Computed values

o-hafnium dioxide (space group Pca2₁, No. 29), interstitial H, charge +1, C1 symmetry, local vibrational mode: the 3rd highest of 3, a bend or wag of H across its bond to O; r2SCAN meta-GGA (remark: may lie within the host's longitudinal optical band); fraction of the mode's kinetic energy localized on the defect's H atom: 0.80; normalized kinetic energy distribution (KED) weight in the mode for a neighboring O atom 0.97 Å away from the defect's H: 0.05
c-elemental silicon, interstitial N neighboring interstitial H, charge 0, C1 symmetry, local vibrational mode: the 4th highest of 4; r2SCAN meta-GGA (remark: the structure may be metastable in r2SCAN); fraction of the mode's kinetic energy on a Si atom 1.71 Å from the defect's N atom: 0.34; fraction of the mode's kinetic energy on a Si atom 1.70 Å from the defect's N atom: 0.34; fraction of the mode's kinetic energy localized on the defect's N atom: 0.27; tilt of the defect N atom's oscillation direction away from ⟨110⟩: 5 °
α-quartz SiO2 (space group P3221), interstitial C, charge -1, C1 symmetry, local vibrational mode: the highest of 2, mainly a stretch of O-C; r2SCAN meta-GGA; fraction of the mode's kinetic energy localized on the defect's C atom: 0.50; normalized kinetic energy distribution (KED) weight in the mode for a neighboring O atom 1.34 Å away from the defect's C: 0.39; inclination to the c axis of the motion of the carbon atom in the defect: 60 °
4H-carborundum (space group P6₃mc, No. 186), interstitial H neighboring C on the Si site, 4H polytype, charge -1, Cs symmetry, local vibrational mode: the highest of 3, mainly a stretch of C-H; r2SCAN meta-GGA; fraction of the mode's kinetic energy localized on the defect's H atom: 0.93; fraction of the mode's kinetic energy localized on the defect's C atom: 0.07; inclination to the c axis of the motion of the hydrogen atom in the defect: 71 °